Computed values

Si5Ge3Sn2 (R3m), at 1 GPa | DFT (r2SCAN) (remark: without LO-TO splitting) | highest phonon wavenumber at q = 0 (without LO–TO splitting) 487 cm-1
TiAuGa (F-43m), on the lattice of HfAuGa | MS2 | calculated VBM–CBM gap 0.56 eV
TiBiS2 (P-6m2), +5.4% shear strain between [11-20] and [0001] | DFT (r2SCAN) | mean nearest-neighbour distance 2.552 Å | distance from bismuth to the closest atom in its first coordination shell 2.829 Å | maximum distance from Bi to its first-shell neighbors 2.829 Å
HfSn2S6 (R-3), at 2 GPa | r2SCAN+D3(BJ) | relative volume change -5.643 %